Computed values

WC gives CsSbCl6 (R-3m) (remark: doubtful: it includes the strain energy of another functional's geometry) a formation energy of -1.13 eV/atom.
MACE-MPA-0 (machine-learned potential) predicts that CrInPt6 (P4/mmm, No. 123) has a lowest optical phonon at the zone centre (negative if imaginary) of 73.12 cm⁻¹.
GGA-PBEsol gives Cr2TiV5 (I4/mmm, No. 139) a bulk modulus of 200 GPa.
EAM (force field) gives L10 NiPd a bulk modulus of 155 GPa.
HSE predicts that C3H9Br2IO (C2/c, No. 15) (remark: doubtful: the k-points may have missed a band edge, or a crossing of bands) has a calculated band gap of 3.60 eV.
r²SCAN predicts that C3NbWZr (P3m1, No. 156) has a density of states within about 0.2 eV of the Fermi level of 0.344 states/eV per atom.
rev-vdW-DF2 predicts that AuCl3 (P2_1/c, No. 14) (at a pressure of 2 GPa) (remark: doubtful) has a hole mass (harmonic mean over directions) of 1.406 m_e.
r²SCAN gives Ni3Te4 (R-3m, No. 166) (at a pressure of 20 GPa) a volume of 17.2 Å³/atom.
r²SCAN predicts that Mn6C (P-31m) has a density of states within about 0.2 eV of the Fermi level of 1.002 states/eV per atom, a shear modulus (Hill average) of 156.9 GPa, a Young's modulus (Hill average) of 402.2 GPa, an elastic constant C11 of 513.0 GPa, an elastic constant C12 of 194.0 GPa and an elastic constant C13 of 211.2 GPa.
r²SCAN gives ZnWO4 (P2/c) a mean electron effective mass of 1.42 m_e.
MN15 gives Ag4BaCaGe2S8 (P222, No. 16) a calculated band gap of 3.15 eV.
SevenNet-l3i5 (machine-learned potential) gives Ba3O9Ti2Zr (P-3m1, No. 164) a volume of 13.8 Å³/atom.